Simulation summary

compound, space group, method, remark, result
GaIn3N4, "Cm, No. 8", r²SCAN, -, bulk modulus 150 GPa
2D heterostructure GeSe/WSe2, -, r²SCAN+rVV10, -, binding energy 19.9 meV/Å²; spacing 3.39 Å; interface dipole 0.0816 eV
NiAl(110) contact to ML WSe2, -, r²SCAN+rVV10, -, unrelaxed work of separation 0.595 J/m²; spacing 2.57 Å; work function of the contact 4.89 eV; change of vacuum level on adding the sheet -0.678 eV
monolayer TiS3 on ZrSiTe, -, r²SCAN+rVV10 with HSE06 band edges, "this method failed a lab check: a barrier's change between two contacts, against spectra", electron barrier 0.380 eV; hole barrier 0.736 eV
monoclinic TaRbO3, "C2/m, No. 12", r²SCAN, -, energy of formation -2.9 eV/atom
orthorhombic Y3Ge4(001)/tetragonal TlInSe2(100) interface, -, r²SCAN+rVV10 with HSE06 band edges, this method failed a lab check: a barrier's change between two metals on one substrate, electron barrier -0.239 eV; hole barrier 1.19 eV
TiSe2 contact to ML SnS, -, r²SCAN+rVV10, -, unrelaxed work of separation 0.341 J/m²; spacing 3.17 Å; work function of the contact 5.51 eV; change of vacuum level on adding the sheet -0.614 eV
cubic TiNiSn(100) on top of cubic NiO(100), -, r²SCAN+rVV10 with HSE06 band edges, -, valence offset (film less substrate) 1.11 eV; conduction offset (film less substrate) -2.93 eV